Calculated properties

ZnAlGaSe4 (space group I-4)
functional: GGA-PBEsol
volumetric mass density: 4.815 g cm⁻³
average distance from each atom to its closest neighbor: 2.415 Å
unit-cell parameter a: 5.504 Å
unit cell dimension c: 10.88 Å
mean Al–neighbor distance (4 nearest neighbors): 2.407 Å
mean Ga–neighbor distance (4 nearest neighbors): 2.423 Å

cubic MnS2 (space group Pa-3), (001) facet, 5.4 Å thick film
functional: GGA-PBEsol
average distance from each atom to its closest neighbor: 2.212 Å
film thickness measured between the outermost atomic centers: 4.249 Å
shortest interatomic distance d_min: 2.206 Å

NaTl-type LiZn (space group Fd-3m), (111) surface, 7.1 Å film
functional: LDA
work function: 3.1 eV

tetragonal AlBAs2 (space group P-4m2)
functional: GGA-PBE
remark: doubtful: the cell and its end members may not have kept one structure
mixing enthalpy with respect to F-43m BAs and F-43m AlAs: 217.3 meV per atom